With LDA, we obtain for MgZnS2 (P3m1) an average volume per atom of 20.7 Å³/atom.
With rev-vdW-DF2, we obtain for Hf$_{2}$ZrSnSe$_{8}$ (C2/m, no. 12) a ρ$_{calc}$ of 6.368 g/cm³, an average nearest-neighbor distance ⟨d$_{NN}$⟩ of 2.688 Å, a cell parameter a of 13.14 Å, a lattice parameter b of 7.574 Å, a c-axis lattice parameter of 7.651 Å and a conventional-cell β of 124.8 deg.
Calculations on SrCu$_{2}$O$_{2}$ (I4$_{1}$/amd, no. 141) (+0.5% biaxial strain parallel to (110)) with PET-OMAD-S (machine-learned potential) yield an average volume per atom of 14.3 Å³/atom.
With PET-OMat-S (machine-learned potential), we obtain for Cd$_{3}$Mg$_{2}$Se$_{3}$TeS (Cm, no. 8) a wavenumber of the lowest-lying optical phonon at the Brillouin zone centre (negative if imaginary) of 33.56 1/cm.
With SevenNet-l3i5 (machine-learned potential), we obtain for AgSbTe2 (Cmmm) a θ$_{D}$^el of 142.5 K.
Calculations on TiRhCoGe (R3m, no. 160) (-0.8% biaxial strain parallel to (0001)) with PBEsol yield an average volume per atom of 13.0 Å³/atom.
Calculations on Sr$_{2}$TeSe$_{2}$ (I4/mmm, no. 139) with vdW-DF-cx yield a conduction-band effective mass of 0.28 m₀.
Calculations on YAuTe2 (R-3m) with PET-MAD-S 1.6 (machine-learned potential) yield an elastic modulus C$_{11}$ of 92.13 GPa, an elastic modulus C$_{12}$ of 60.03 GPa, an elastic modulus C$_{13}$ of 52.50 GPa, an elastic modulus C$_{33}$ of 88.35 GPa and an elastic modulus C$_{44}$ of -0.35 GPa.
With r2SCAN+SOC, we obtain for NbW$_{2}$Pt$_{2}$Al$_{4}$ (C222, no. 21) (at 4 GPa) an electronic DOS in a window of about ±0.2 eV centered on the Fermi energy of 0.653 states/eV per atom.
With PBEsol, we obtain for InGa4Al2Sb7 (R3m) (-4.5% biaxial strain in the (0001) plane) a calculated VBM–CBM gap of 0.00 eV.
With PBEsol, we obtain for Ni$_{2}$PdSn$_{2}$ (P3m1, no. 156) (+0.5% biaxial strain parallel to (0001)) an electronic DOS in a window of about ±0.2 eV centered on the Fermi energy of 0.449 states/eV per atom, a strain energy E$_{s}$ of 0.707 meV/atom and an average in-plane normal stress (+ tensile, − compressive) of 1.521 GPa.
Calculations on BaZrTi$_{2}$O$_{7}$ (C2, no. 5) with PBEsol yield a conduction-band effective mass of 2.10 m₀.
With PBEsol, we obtain for MnPd$_{3}$Zn$_{4}$ (P4/mmm, no. 123) (+2% biaxial strain parallel to (001), zero out-of-plane strain) a total magnetic moment per atom of 0.38 μ_B/atom.
With PET-OMAD-S (machine-learned potential), we obtain for Ti$_{6}$AlPb (P$\bar{6}$m2, no. 187) a wavenumber of the lowest-lying optical phonon at the Brillouin zone centre (negative if imaginary) of 69.70 1/cm.
Calculations on Co$_{5}$CuTi$_{6}$ (Cmmm, no. 65) (-2% biaxial strain parallel to (100)) with r2SCAN (remark: doubtful) yield a strain energy E$_{s}$ of 10.38 meV/atom and an average in-plane normal stress (+ tensile, − compressive) of -6.325 GPa.
Calculations on Li$_{3}$NpS$_{4}$ (C2/c, no. 15) with PBEsol yield a heat of formation of -1.26 eV/atom.
Calculations on Bi$_{2}$AlS$_{4}$I (C2/m, no. 12) (+2% biaxial strain parallel to (001)) with TM yield a photon energy at which the absorption coefficient reaches 10 μm⁻¹ of 2.413 eV, a spectral reflectance at 589 nm of 34.17 %, an index of refraction at 589 nm of 3.807, an absorption index k at 589 nm of 0.162, an index of refraction at 193 nm of 1.537 and an absorption index k at 193 nm of 1.360.
Calculations on Pd3InSn2 (P6/mmm) (P6/mmm order with 30% unlike pairs) with PBEsol yield an average volume per atom of 19.8 Å³/atom.
With PBEsol, we obtain for RhAl$_{3}$ (P6$_{3}$/mmc, no. 194) a bulk modulus of 145 GPa.
With PBEsol, we obtain for Y$_{3}$ScIn$_{4}$O$_{12}$ (Pm, no. 6) (remark: without LO-TO splitting) an ω$_{max}$(Γ) of 610 1/cm.
Calculations on VCo$_{5}$Cu$_{2}$ (I4/mmm, no. 139) with rMS-RPBEl (remark: doubtful) yield a total magnetic moment per atom of 0.77 μ_B/atom.
Calculations on VPt$_{4}$S$_{6}$Se$_{4}$ (P3m1, no. 156) with r2SCAN+rVV10 yield a heat of formation of -0.56 eV/atom.
Calculations on Nb$_{2}$Ni (Fmmm, no. 69) (constrained to the Nb$_{2}$Pd lattice) with rVV10 yield an electronic DOS in a window of about ±0.2 eV centered on the Fermi energy of 1.003 states/eV per atom and a mean Fermi speed of 3.799 10⁵ m/s.
With HSE06, we obtain for YLuBi$_{2}$ (P4/mmm, no. 123) (constrained to the YUBi$_{2}$ lattice) a calculated VBM–CBM gap of 0.00 eV.
With PBEsol, we obtain for Ti2BiAs (R-3m) a wavenumber of the lowest-lying optical phonon at the Brillouin zone centre (negative if imaginary) of 113.0 1/cm.
With PET-MAD-S 1.6+D3(BJ) (machine-learned potential), we obtain for Si$_{2}$HCl$_{5}$ (P2$_{1}$/c, no. 14) (remark: without LO-TO splitting) an ω$_{max}$(Γ) of 2302 1/cm.
With HSE06, we obtain for Mo$_{2}$CrNbN$_{4}$ (P$\bar{3}$m1, no. 164) a heat of formation of -0.47 eV/atom.
Calculations on BaSrCa$_{4}$P$_{2}$As$_{2}$ (I4mm, no. 107) with HSE06 yield a calculated VBM–CBM gap of 2.26 eV.
Calculations on Ta3Mo4 (R3m) with EAM (force field) yield a wavenumber of the lowest-lying optical phonon at the Brillouin zone centre (negative if imaginary) of 108.3 1/cm.
Calculations on Pd$_{3}$Ni$_{2}$GeSi$_{4}$ (Amm2, no. 38) with SevenNet-0 (machine-learned potential) (remark: doubtful: it relaxed to a cell whose proportions differ from the given one's by over 8%; without LO-TO splitting) yield an ω$_{max}$(Γ) of 417 1/cm.
Calculations on Cd$_{2}$Hg$_{2}$S$_{3}$Te (Pmmm, no. 47) with HSE06 yield an electronic DOS in a window of about ±0.2 eV centered on the Fermi energy of 0.098 states/eV per atom.
With B1WC, we obtain for BaSrLaBiO$_{6}$ (Cm, no. 8) a photon energy at which the absorption coefficient reaches 10 μm⁻¹ of 4.277 eV, a spectral reflectance at 589 nm of 11.85 %, an index of refraction at 589 nm of 2.050, an absorption index k at 589 nm of 0.000, an index of refraction at 193 nm of 2.307 and an absorption index k at 193 nm of 0.094.